First-principles data

## amorphous oxide with a metal composition of In:Ga:Zn = 4:1:1, O atom (bonded to 3 In and 1 Ga; 2.54 Å from the defect) at an O vacancy holding one H (charge +1; as H on metal; the missing O was bonded to 2 In and 1 Ga; nearest metals In at 2.0 Å, In at 2.2 Å, Ga at 2.9 Å, In at 3.3 Å and In at 3.9 Å)
r2SCAN results
remark: not checked against measurements; a learned potential made the glass; includes a lasting rearrangement of the glass; without the cell's charged background, about 0.2 eV higher per unit of positive charge; with the core hole its sign may differ
initial-state chemical shift of the O 1s binding energy from its mean in the defect-free film: 0.36 eV
O 1s BE shift (initial state only, same atom, defective minus pristine): 0.42 eV

## amorphous InGaZnO4 (cooled at 270 K/ps), O atom (bonded to 3 In; 2.96 Å from the defect) at interstitial H (charge -1; as a hydroxyl; nearest metals In at 2.6 Å, In at 2.7 Å, Ga at 2.8 Å, In at 2.8 Å and In at 3.0 Å)
r2SCAN results
remark: not checked against measurements; a learned potential made the glass; metals trap two of the electrons, and in HSE06 such forms are almost never as stable as charge +1; includes a lasting rearrangement of the glass; without the cell's charged background, about 0.2 eV higher per unit of positive charge; with the core hole its sign may differ
initial-state chemical shift of the O 1s binding energy from its mean in the defect-free film: 0.02 eV
O 1s BE shift (initial state only, same atom, defective minus pristine): 0.22 eV

## amorphous In-Ga-Zn oxide (In:Ga:Zn = 2:1:1), O atom (bonded to 2 In and 1 Ga; to 2 In and 2 Ga without the defect; 3.87 Å from the defect) at interstitial H (charge +1; as a hydroxyl; nearest metals Zn at 2.4 Å, Ga at 2.5 Å, In at 2.6 Å, In at 2.7 Å and In at 2.7 Å)
r2SCAN results
remark: not checked against measurements; a learned potential made the glass; without the cell's charged background, about 0.2 eV higher per unit of positive charge; with the core hole its sign may differ
initial-state chemical shift of the O 1s binding energy from its mean in the defect-free film: -0.17 eV
O 1s BE shift (initial state only, same atom, defective minus pristine): -0.06 eV

## amorphous In-Ga-Zn oxide (In:Ga:Zn = 1:1:4), O atom (neighbours Ga at 1.82 Å (which has 4 O), Zn at 1.94 Å (4 O), Zn at 2.08 Å (5 O)), defect-free, quenched sample 1
r2SCAN results
remark: not checked against measurements; a learned potential made the glass
initial-state chemical shift of the O 1s binding energy from its mean in the defect-free film: -0.20 eV